First-principles data

In15GaSn4 [P4/mmm] | r2SCAN | width of hyperbolic range 0.00 eV | mean interband ε2 from 800 to 2500 nm 53
C8H6N3NaO2 [No. 15] | r²SCAN+rVV10 | electrons per atom (filled shells, C 2p) 2.7 | band centre from the valence band top (filled shells, C 2p) -5.07 eV | electrons per atom (filled shells, O 2p) 4.8 | band centre from the valence band top (filled shells, O 2p) -2.55 eV | electrons per atom (filled shells, N 2p) 3.1 | band centre from the valence band top (filled shells, N 2p) -4.43 eV
Pd4ScCa3 [No. 123] | r2SCAN | resistivity times mean free path along worst axis 18.5 ×10⁻¹⁶ Ω m²
Pt2BiO4 [No. 88] | r2SCAN | states at Fermi level with spin-orbit coupling 0.31 per eV per atom
C14H10O6U [No. 12] | r²SCAN+rVV10 | nearest neighbours (H–C) 1.08 Å | nearest neighbours (C–O) 1.27 Å | nearest neighbours (C–C) 1.39 Å | nearest neighbours (U–O) 1.78 Å
CrCaKBr6 [No. 163] | HSE06 | calculated band gap 3.33 eV
Zn3Ir2NiZr3 [No. 189], 193Ir Mössbauer spectroscopy | r2SCAN | isomer shift against Ir metal (Ir) 2.14 mm/s
K4PdAs2S8 [P-1] | r²SCAN+rVV10 | mean Bader charge (K) 0.83 e | mean Bader charge (Pd) 0.36 e | mean Bader charge (As) 1.17 e | mean Bader charge (S) -0.76 e
Ca2LaRu [Pnma] | r2SCAN | site moments (Ru) 0.09 μB
Al2Pd2Ba [No. 139] | r2SCAN | interband ε2 (0.5 eV) 62 | interband ε2 (0.75 eV) 43 | interband ε2 (1 eV) 33 | interband ε2 (1.25 eV) 33 | interband ε2 (1.5 eV) 25 | interband ε2 (2 eV) 10
ordered Cs0.5K0.5CaAs [No. 99] | HSE06 | calculated least direct gap 2.26 eV | calculated band gap with spin-orbit coupling 1.91 eV
NaAgPbCl4 [Imma] | r²SCAN+SOC | r2SCAN gap with the coupling 3.05 eV
NiPSe [No. 31] | r2SCAN | permittivity at 633 nm (ε1) 8.9 | permittivity at 633 nm (ε2) 15
CuPdBa2Sb2 [No. 187] | r²SCAN+rVV10 | electrons per atom (filled shells, Sb 5s) 1.7 | band centre from the Fermi level (filled shells, Sb 5s) -9.00 eV | electrons per atom (filled shells, Sb 5p) 4.4 | band centre from the Fermi level (filled shells, Sb 5p) -2.06 eV
MoGaNa2F8 [No. 65] | HSE06 | calculated band gap 3.65 eV
ZnCa2Ge [No. 11] | r2SCAN | interband ε2 (3 eV) 11 | interband ε2 (5 eV) 5.4